Within r²SCAN (our DFT code, on a learned potential's structure), a Σ = 5 (310) tungsten grain boundary with silicon segregated to the tight substitutional site is found to have a GB resistance-area product (RA) of 2.040 fΩ m².

Within ωB97M-V (PySCF), the insertion of GaH into ClH2Si-F is found to have a ΔE‡_ins of 66.01 kJ/mol and a Δ_rE of -20.20 kJ/mol.

a Σ3(111) grain boundary in Cu with its roomy atom taken out was studied in PET-MAD (a learned potential), where its segregation energy per defect equals -1.19 eV, its GB energy equals 0.0283 J/m^2 and its grain-boundary free volume equals -0.000264 Å.

a Σ13(134) grain boundary in Cu with substitutional S at the loose site was studied in LDA (CP2K, unrelaxed, minimal basis), where its GB resistance-area product (RA) equals 0.5771 fΩ m².